Computed values

With r2SCAN+rVV10, we obtain for Ba2BiSbTe5 (#36) a mass density of 6.13 g/cm³.